Formula  Space group  Theory  Result
GeRuTe  P21/c  r2SCAN + spin-orbit coupling  valence spin splitting 0.00 meV; valence spin splitting coefficient α 0.00 eV Å; conduction spin splitting 0.00 meV; conduction spin splitting coefficient α 0.00 eV Å
Zn2NF (zinc nitride fluoride)  I-42d  r2SCAN + spin-orbit coupling  valence spin splitting 8 meV; conduction spin splitting 0.00 meV
Cd2BiKF8  Pmmm  r2SCAN + spin-orbit coupling  valence spin splitting 0.00 meV; valence spin splitting coefficient α 0.00 eV Å; conduction spin splitting 0.00 meV; conduction spin splitting coefficient α 0.00 eV Å
CaTe2O5  P21/c  r2SCAN + spin-orbit coupling  valence spin splitting 0.00 meV; valence spin splitting coefficient α 0.00 eV Å; conduction spin splitting 0.00 meV; conduction spin splitting coefficient α 0.00 eV Å